{"compound": "SiFI3(ads) → SiFI2(ads) + I(ads) on Si-terminated C54-phase TiSi2(111)", "method": "rev-vdW-DF2", "Si-I distance in the transition state (breaking bond) [Å]": 2.64, "magnitude of the transition state's imaginary frequency (rigid slab) [cm-1]": 50, "net Bader charge on the adsorbate in the transition state [e]": -0.21, "zero-point correction to the forward barrier [eV]": -0.01}
{"compound": "the reaction SiI2* → SiI* + I* on Co/Si-terminated CoSi(100)", "method": "rev-vdW-DF2", "Si-I distance in the transition state (breaking bond) [Å]": 3.30, "magnitude of the transition state's imaginary frequency (rigid slab) [cm-1]": 24, "net Bader charge on the adsorbate in the transition state [e]": -0.18, "zero-point correction to the forward barrier [eV]": -0.01}
{"compound": "dissociation of adsorbed SiCl3I into adsorbed SiCl3 and I on the Ni/Si-terminated NiSi(111) surface", "method": "rev-vdW-DF2", "Si-I distance in the transition state (breaking bond) [Å]": 2.65, "magnitude of the transition state's imaginary frequency (rigid slab) [cm-1]": 100, "net Bader charge on the adsorbate in the transition state [e]": -0.12, "zero-point correction to the forward barrier [eV]": -0.02}